First-principles data

- Gd2NiRu3 (P63/mmc, #194): r2SCAN meta-GGA highest magnetic moment on any atom 7.15 μB, μ_0M_s 1.53 T, magnitude of the spin polarisation of the Fermi-level density of states 18 %, magnetic energy difference ΔE = E_other − EFM (lowest-energy other order) 22 meV per magnetic atom
- Mg3Hg2Se5 (I-4m2, #119): r2SCAN+rVV10 cell volume per atom 27.1 Å³/atom